{"formula": "first saddle point for aqueous H3PO4/H3O⁺ cleavage of the Si-N bond of Si(NH2)(OH)2-NHSiH3, a cluster model of SiN_x, with H3PO4 as the etchant", "case": "3 further explicit waters, etchant at 1 mol/L, its parts already together, associative path; at this point: Si-O forms", "xc": "ωB97M-V/SMD//B3LYP-D4", "Si-N Wiberg bond order (bond to the leaving group)": 0.84, "intrinsic atomic orbital charge on the central Si [e]": 1.84, "intrinsic atomic orbital charge on the leaving N [e]": -1.18, "Si-O Wiberg bond order (forming bond)": 0.16}
{"formula": "O-vacancy defect near the interface of an amorphous Al2O3 film on amorphous SiO2", "case": "6.1 Å into the amorphous SiO2 from interface 1, total charge +1, reaction: among the atoms of Si-H-Si, a step that breaks Si-H and forms O-H", "xc": "DFT (r2SCAN)", "remark": "one path at one site in one model; may include a change elsewhere in the stack; not checked against measurements", "reaction energy (final less initial state) [eV]": 2.19}
{"formula": "amorphous HfO2 on an amorphous InGa3Zn2O8 substrate", "case": "added F atom (bonded to 1 Zn at 2.09 Å and 2 Hf at 2.19 to 2.52 Å; 0.2 Å into the amorphous HfO2 from the interface) at an O vacancy with added 2 F (charge 0; 1.4 Å into the amorphous HfO2 from the interface) in a stack", "xc": "PBEsol ΔSCF on HSE06 geometries", "remark": "atoms' shifts narrowly missed their lab check; one small model of the interface; includes a wider rearrangement of the stack", "core-level F 1s binding energy (on a scale that puts the mean O 1s line of the amorphous HfO2 at 531 eV, calibrated to one measured line of each element) [eV]": 685.32}
{"formula": "aminated monoclinic HfO2(001), with 3.8 bridging NH2 and 3.8 bridging OH per nm²", "case": "band of the wag of NH2 bonded to two Hf (2 modes per cell) at the reacting site after the step N-H* + HfCl4 → N-HfCl3* + HCl, 1.1 nm² cell", "xc": "DFT (PBEsol)", "remark": "such values missed their lab check in r2SCAN+rVV10; the product may have lower forms", "harmonic wavenumber (intensity-weighted mean) [cm-1]": 770}
{"formula": "the gas-phase dissociative electron attachment e⁻ + WO2(OMe)2 → WO2(OMe)⁻ + OCH3", "xc": "CCSD(T)//ωB97X-D3(BJ)", "remark": "not checked against measurements", "thermochemical threshold energy at 0 K [eV]": 2.54}
{"formula": "SiO2(101) (α-cristobalite, single SiOH: 4.9 nm⁻²)", "case": "C atom (in C7H15N2, which has no bond to the surface; bonded to N and 2 C; one of 2 alike) of reacted N,N'-dimethyl-2,4-pentanediimine (enamine) (turned into C7H15N2 (with H from the slab, with no bond to the surface)), at a coverage of 0.61/nm²", "xc": "r²SCAN ΔSCF on r²SCAN+rVV10 geometries", "remark": "not checked against measurements; other products may be lower", "core-level C 1s binding-energy shift (relative to C bonded to N and 2 C in gaseous Hnacnac, a mean over 2 such atoms) [eV]": 1.42, "initial-state part of the C 1s shift (relative to C bonded to N and 2 C in gaseous Hnacnac, a mean over 2 such atoms) [eV]": 2.08, "final-state (screening) part of the C 1s shift (relative to C bonded to N and 2 C in gaseous Hnacnac, a mean over 2 such atoms) [eV]": -0.66}
{"formula": "β-gallium sesquioxide", "sg": "C2/m, No. 12", "case": "substitutional Mo impurity at the Ga site (MoGa), Ga sublattice position coordinated by 6 O atoms, mean separation 2.00 Å, total spin magnetization 2 μB (charge state +1), 3 μB (charge state 0)", "xc": "HISS", "remark": "the host also self-traps holes; from an extrapolated curve; such barriers missed their lab check, and real ones can be far lower", "classical capture barrier from the configuration-coordinate curves (hole capture at charge 0) [eV]": 1.58}
{"formula": "NbN", "sg": "Fm-3m", "case": "in compression along [110], other stresses relaxed", "xc": "DFT (r2SCAN)", "remark": "in r2SCAN the structure is unstable, or nearly so, even before it's strained", "transverse strain (perpendicular to the load and to [001], at 0.8% compressive strain) [%]": 0.6, "transverse strain (perpendicular to the load and to [001], at 2% compressive strain) [%]": 1.4, "transverse strain (perpendicular to the load and to [001], at 4% compressive strain) [%]": 2.9, "transverse strain (perpendicular to the load and to [001], at 5% compressive strain) [%]": 3.8, "transverse strain (perpendicular to the load and to [001], at 6% compressive strain) [%]": 4.9, "transverse strain (perpendicular to the load and to [001], at 6.5% compressive strain) [%]": 5.5}